rVV10 gives N substituting for Se in MoSeTe (P-6m2) (1 in 8) (remark: doubtful: the moment doesn't fit the electron count, so bands are partly filled on this k-mesh) a net spin moment of the cell of 0.713 μB and a largest spin moment on one atom of 0.089 μB.
r²SCAN0 gives the In(Sn) defect (next to 1 Ge and 3 Si) in Sn₂Ge₃Si₃ (P3m1, No. 156) (In doping level: 25%) (remark: doubtful) a net spin moment of the cell of 0.493 μB and a largest spin moment on one atom of 0.120 μB.
RPBE+D3 gives Ga substituting for Ge in Li4GeS3O (Cmc21) (1 in 4) (remark: doubtful) a net spin moment of the cell of 0.000 μB and a largest spin moment on one atom of 0.000 μB.
DFT (PBE) gives the V(N) (q = 0) defect (next to 2 Ge and 1 Hf) in HfGe₅N₈ (I-4, No. 82) (calculated in a cell of 28 atoms) (remark: doubtful: the moment doesn't fit the electron count, so bands are partly filled on this k-mesh) a net spin moment of the cell of 0.855 μB and a largest spin moment on one atom of 0.178 μB.